Simulation summary

When Li2MgAs2 (Cm) is calculated with r2SCAN+rVV10, the atomic volume is 18.1 Å^3/atom.